DFT results

Within PBEsol on HSE06 geometries, a C-on-O substitution (CO) in monoclinic ZrO2 (charge +2, spin 1, on the O site with 3 Zr at a mean 2.09 Å, about C1 symmetry, nucleus: Zr with 6 O at 2.09 to 2.26 Å and 1 C at 2.37 Å, 2.37 Å from the atom with the most spin) (remark: this charge is never the stable one; the ground state is unsure; the isotropic part is numerically unsure by about 3 MHz; the isotropic part lacks core polarization) is found to have an isotropic hyperfine parameter a for zirconium-91 of -34.6 MHz.
Within r2SCAN on HSE06 geometries, a vacancy of O next to a vacancy of O in HfZrO4 (Pc) (polar orthorhombic phase, Hf and Zr in alternate (001) planes, charge -1, spin 1/2, on the O site with 2 Hf and 2 Zr at a mean 2.19 Å and the O site with 2 Hf and 2 Zr at a mean 2.19 Å, about C1 symmetry, nucleus: Zr with 6 O at 2.07 to 2.24 Å, 3.4 Å from the atom with the most spin) (remark: hardly checked against measurements for such a metal; this charge is never the stable one; much of the isotropic part may be the PAW potential's error; the isotropic part is numerically unsure by about 3 MHz; the orbital term is left out, and may be large; the isotropic part lacks core polarization; in a test radical the isotropic part was over 25% off the all-electron value) is found to have an isotropic hyperfine parameter a for zirconium-91 of 15.6 MHz.